r²SCAN+rVV10 predicts that the (010) surface of F2HKO6Te2 (P-1, No. 2) (remark: may be polar) has a surface energy of 0.8 J/m2.